First-principles data

r2SCAN meta-GGA run on amorphous In-Ga-O with In:Ga = 1:2, O atom (neighbours Ga at 1.84 Å (which has 4 O), Ga at 1.91 Å (4 O), Ga at 1.94 Å (3 O); 2.43 Å from the defect) at an O vacancy (charge 0; the missing O was bonded to 2 In and 1 Ga; nearest metals Ga at 1.4 Å, In at 2.1 Å, In at 2.5 Å, Ga at 2.9 Å and Ga at 3.3 Å) (remark: such values missed their lab check; a learned potential made the glass) finished: quadrupole coupling C_Q of ¹⁷O = 4.84 MHz, field-gradient asymmetry η = 0.30
r2SCAN meta-GGA run on amorphous In-Ga-Zn oxide (In:Ga:Zn = 5:1:6), O atom (bonded to 3 In and 1 Ga; 3.34 Å from the defect) at an O vacancy with one H 2.6 Å away (charge -1; as H on metal; the missing O was bonded to 2 In and 2 Zn; the metals nearest to the vacant site are In at 1.6 Å, In at 1.9 Å, Zn at 2.6 Å, Zn at 2.7 Å and Zn at 2.9 Å) (remark: such values missed their lab check; a learned potential made the glass; it may ionize in a larger cell; metals trap two of the electrons, and in HSE06 such forms are almost never as stable as charge +1; the sign means little, as η is near 1) finished: quadrupole coupling C_Q of ¹⁷O = 2.97 MHz, field-gradient asymmetry η = 0.90
HSE06 on r²SCAN geometries run on amorphous Ga-Zn-O with Ga:Zn = 2:1, O atom (bonded to 2 Ga and 1 Zn; 3.80 Å from the defect) at an O vacancy (charge +2; the missing O was bonded to 2 Ga and 1 Zn; nearest metals Zn at 1.7 Å, Ga at 2.2 Å, Ga at 2.6 Å, Ga at 3.1 Å and Zn at 3.1 Å) (remark: such values missed their lab check; a learned potential made the glass; includes a lasting rearrangement of the glass) finished: quadrupole coupling C_Q of ¹⁷O = 4.94 MHz
LAK on r²SCAN geometries run on amorphous Ga-Zn-O with Ga:Zn = 5:1, O atom (bonded to 3 Ga and 1 Zn; to 2 Ga and 1 Zn without the defect; 2.71 Å from the defect) at an O vacancy (charge 0; the missing O was bonded to 3 Ga; nearest metals Ga at 1.6 Å, Ga at 1.6 Å, Ga at 2.9 Å, Zn at 3.7 Å and Ga at 3.7 Å) (remark: such values missed their lab check; a learned potential made the glass) finished: quadrupole coupling C_Q of ¹⁷O = -2.70 MHz
r2SCAN meta-GGA run on amorphous In-Ga-O with In:Ga = 1:5, O atom (bonded to 2 In and 2 Ga; 4.00 Å from the defect) at an O vacancy with two H 4.2 and 7.2 Å away (charge +2; as one H on metal and a hydroxyl; the missing O was bonded to 3 Ga; the metals nearest to the vacant site are Ga at 1.9 Å, Ga at 2.2 Å, Ga at 2.3 Å, Ga at 3.0 Å and Ga at 3.0 Å) (remark: such values missed their lab check; a learned potential made the glass) finished: quadrupole coupling C_Q of ¹⁷O = -2.22 MHz, field-gradient asymmetry η = 0.67
HSE06 on r²SCAN geometries run on amorphous In-Ga-O with In:Ga = 3:1, O atom (bonded to 2 In and 2 Ga; 3.68 Å from the defect) at an O vacancy (charge 0; the missing O was bonded to 4 In; nearest metals In at 1.7 Å, In at 2.2 Å, In at 2.4 Å, In at 2.8 Å and In at 3.3 Å) (remark: such values missed their lab check; a learned potential made the glass; it may ionize in a larger cell) finished: quadrupole coupling C_Q of ¹⁷O = -2.51 MHz
HSE06 on r²SCAN geometries run on a-InGaZnO (In:Ga:Zn = 10:1:1), O atom (bonded to 3 In; 4.00 Å from the defect) at an O vacancy with one H 3.3 Å away (charge -1; as H on metal; the missing O was bonded to 2 Ga and 1 Zn; the metals nearest to the vacant site are Ga at 1.6 Å, In at 2.0 Å, Ga at 2.2 Å, Zn at 3.3 Å and In at 3.7 Å) (remark: such values missed their lab check; a learned potential made the glass; it may ionize in a larger cell; metals trap two of the electrons, and in HSE06 such forms are almost never as stable as charge +1; includes a lasting rearrangement of the glass) finished: quadrupole coupling C_Q of ¹⁷O = 5.07 MHz
LAK on r²SCAN geometries run on amorphous In-Ga-Zn oxide (In:Ga:Zn = 1:4:1), O atom (bonded to 1 In and 2 Ga; 2.35 Å from the defect) at interstitial H (charge -1; as a hydroxyl; nearest metals In at 2.4 Å, Ga at 2.5 Å, Ga at 2.7 Å, In at 2.8 Å and In at 2.8 Å) (remark: such values missed their lab check; a learned potential made the glass; metals trap two of the electrons, and in HSE06 such forms are almost never as stable as charge +1; includes a lasting rearrangement of the glass) finished: quadrupole coupling C_Q of ¹⁷O = 4.46 MHz
LAK on r²SCAN geometries run on a-InGaZnO (In:Ga:Zn = 4:1:1), O atom (bonded to 2 In and 1 Zn; 2.61 Å from the defect) at an O vacancy holding two H (charge 0; as two H on metals; the missing O was bonded to 3 In; nearest metals In at 2.1 Å, In at 2.2 Å, In at 2.2 Å, In at 3.0 Å and In at 3.4 Å) (remark: such values missed their lab check; a learned potential made the glass) finished: quadrupole coupling C_Q of ¹⁷O = 6.06 MHz
r2SCAN meta-GGA run on In2O3 in the amorphous state, O atom (bonded to 4 In at 2.13 to 2.28 Å) (the lower in coupling of 2 such), defect-free, quenched sample 7 (remark: such values missed their lab check; a learned potential made the glass) finished: quadrupole coupling C_Q of ¹⁷O = -2.29 MHz, field-gradient asymmetry η = 0.39
LAK on r²SCAN geometries run on amorphous In-Ga-Zn oxide (In:Ga:Zn = 3:1:2), O atom (bonded to 2 In and 2 Zn; 3.76 Å from the defect) at an O vacancy with one H 4.4 Å away (charge -1; as H on metal; the missing O was bonded to 3 In; the metals nearest to the vacant site are In at 1.5 Å, In at 2.2 Å, Ga at 2.5 Å, In at 2.7 Å and In at 3.5 Å) (remark: such values missed their lab check; a learned potential made the glass; it may ionize in a larger cell; metals trap two of the electrons, and in HSE06 such forms are almost never as stable as charge +1; includes a lasting rearrangement of the glass) finished: quadrupole coupling C_Q of ¹⁷O = -2.28 MHz
HSE06 on r²SCAN geometries run on amorphous In-Ga-O with In:Ga = 1:1, O atom (bonded to 2 In and 1 Ga at 1.83 to 2.11 Å), defect-free, quenched sample 8 (remark: such values missed their lab check; a learned potential made the glass) finished: quadrupole coupling C_Q of ¹⁷O = 5.75 MHz
r2SCAN meta-GGA run on a-InGaZnO (In:Ga:Zn = 1:3:2), O atom (bonded to 1 In and 3 Zn; to 1 In and 2 Zn without the defect; 2.93 Å from the defect) at interstitial H (charge -1; as a hydroxyl; nearest metals Ga at 2.3 Å, Zn at 2.5 Å, Zn at 3.0 Å, In at 3.2 Å and Zn at 3.4 Å) (remark: such values missed their lab check; a learned potential made the glass; metals trap two of the electrons, and in HSE06 such forms are almost never as stable as charge +1) finished: quadrupole coupling C_Q of ¹⁷O = -2.79 MHz, field-gradient asymmetry η = 0.54
HSE06 on r²SCAN geometries run on amorphous In-Zn-O with In:Zn = 1:2, O atom (bonded to 2 In and 2 Zn; 3.00 Å from the defect) at an O vacancy (charge 0; the missing O was bonded to 2 In and 2 Zn; nearest metals In at 1.5 Å, Zn at 1.9 Å, Zn at 2.4 Å, In at 2.5 Å and Zn at 2.9 Å) (remark: such values missed their lab check; a learned potential made the glass; includes a lasting rearrangement of the glass) finished: quadrupole coupling C_Q of ¹⁷O = -2.65 MHz
r2SCAN meta-GGA run on amorphous Ga-Zn-O with Ga:Zn = 1:1, O atom (bonded to 2 Ga and 1 Zn; 3.44 Å from the defect) at an O vacancy with one H 3.9 Å away (charge -1; as H on metal; the missing O was bonded to 3 Ga; the metals nearest to the vacant site are Ga at 1.3 Å, Ga at 1.5 Å, Zn at 1.8 Å, Zn at 3.2 Å and Zn at 3.3 Å) (remark: such values missed their lab check; a learned potential made the glass; metals trap two of the electrons) finished: quadrupole coupling C_Q of ¹⁷O = 3.94 MHz, field-gradient asymmetry η = 0.21
r2SCAN meta-GGA run on amorphous In-Zn-O with In:Zn = 1:1, O atom (bonded to 4 In at 2.09 to 2.32 Å), defect-free, quenched sample 5 (remark: such values missed their lab check; a learned potential made the glass) finished: quadrupole coupling C_Q of ¹⁷O = 2.63 MHz, field-gradient asymmetry η = 0.79
r2SCAN meta-GGA run on a-InGaZnO (In:Ga:Zn = 3:1:1), O atom (bonded to 3 In and 1 Zn; 3.00 Å from the defect) at an O vacancy holding one H (charge -1; as H on metal; the missing O was bonded to 2 In and 1 Ga; nearest metals In at 2.0 Å, Ga at 2.2 Å, In at 2.3 Å, In at 3.4 Å and Ga at 3.6 Å) (remark: such values missed their lab check; a learned potential made the glass; metals trap two of the electrons, and in HSE06 such forms are almost never as stable as charge +1; the sign means little, as η is near 1) finished: quadrupole coupling C_Q of ¹⁷O = -3.73 MHz, field-gradient asymmetry η = 0.98
LAK on r²SCAN geometries run on a-InGaZnO (In:Ga:Zn = 2:3:1), O atom (bonded to 3 In; to 4 In without the defect; 3.41 Å from the defect) at an O vacancy (charge 0; the missing O was bonded to 1 In and 2 Ga; nearest metals Ga at 1.6 Å, In at 1.7 Å, Ga at 2.8 Å, Ga at 3.2 Å and Ga at 3.6 Å) (remark: such values missed their lab check; a learned potential made the glass; includes a lasting rearrangement of the glass) finished: quadrupole coupling C_Q of ¹⁷O = 1.75 MHz
HSE06 on r²SCAN geometries run on amorphous In-Ga-Zn oxide (In:Ga:Zn = 2:1:1), O atom (bonded to 1 In and 3 Ga; 3.03 Å from the defect) at an O vacancy with one H 2.1 Å away (charge -1; as H on metal; the missing O was bonded to 2 Ga and 1 Zn; the metals nearest to the vacant site are Ga at 1.6 Å, Zn at 1.9 Å, Ga at 1.9 Å, Ga at 2.7 Å and Zn at 3.4 Å) (remark: such values missed their lab check; a learned potential made the glass; it may ionize in a larger cell; metals trap two of the electrons, and in HSE06 such forms are almost never as stable as charge +1) finished: quadrupole coupling C_Q of ¹⁷O = -1.89 MHz
LAK on r²SCAN geometries run on amorphous In-Ga-Zn oxide (In:Ga:Zn = 2:1:2), O atom (bonded to 1 In and 3 Zn; 3.65 Å from the defect) at interstitial H (charge +1; as a hydroxyl; nearest metals Zn at 2.5 Å, Ga at 2.5 Å, Zn at 2.5 Å, In at 2.7 Å and In at 2.7 Å) (remark: such values missed their lab check; a learned potential made the glass; includes a lasting rearrangement of the glass) finished: quadrupole coupling C_Q of ¹⁷O = -1.88 MHz
HSE06 on r²SCAN geometries run on amorphous In-Zn-O with In:Zn = 1:5, O atom (bonded to 1 In and 3 Zn; 3.44 Å from the defect) at an O vacancy with one H 2.7 Å away (charge -1; as H on metal; the missing O was bonded to 4 Zn; the metals nearest to the vacant site are Zn at 1.6 Å, Zn at 1.7 Å, Zn at 1.7 Å, Zn at 2.8 Å and Zn at 3.1 Å) (remark: such values missed their lab check; a learned potential made the glass; metals trap two of the electrons, and in HSE06 such forms are almost never as stable as charge +1) finished: quadrupole coupling C_Q of ¹⁷O = 1.95 MHz
r2SCAN meta-GGA run on Ga2O3 in the amorphous state, O atom (bonded to 3 Ga; 2.93 Å from the defect) at an O vacancy holding one H (charge +1; as H on metal; the missing O was bonded to 3 Ga; nearest metals Ga at 1.9 Å, Ga at 1.9 Å, Ga at 2.2 Å, Ga at 3.2 Å and Ga at 3.4 Å) (remark: such values missed their lab check; a learned potential made the glass) finished: quadrupole coupling C_Q of ¹⁷O = 6.64 MHz, field-gradient asymmetry η = 0.18
LAK on r²SCAN geometries run on amorphous In-Zn oxide (In:Zn = 5:1), O atom (bonded to 3 In and 1 Zn; 3.85 Å from the defect) at an O vacancy holding one H (charge +1; as H on metal; the missing O was bonded to 3 In; nearest metals In at 1.9 Å, In at 2.0 Å, In at 2.1 Å, Zn at 3.5 Å and In at 3.5 Å) (remark: such values missed their lab check; a learned potential made the glass) finished: quadrupole coupling C_Q of ¹⁷O = -2.14 MHz
HSE06 on r²SCAN geometries run on amorphous In-Ga-Zn oxide (In:Ga:Zn = 1:1:4), O atom (bonded to 1 Ga and 3 Zn; 2.92 Å from the defect) at interstitial H (charge -1; as H on metal; nearest metals Zn at 1.6 Å, Ga at 2.2 Å, Ga at 2.6 Å, Ga at 3.0 Å and Zn at 3.1 Å) (remark: such values missed their lab check; a learned potential made the glass; usually not the lowest form at this charge; includes a lasting rearrangement of the glass) finished: quadrupole coupling C_Q of ¹⁷O = 2.37 MHz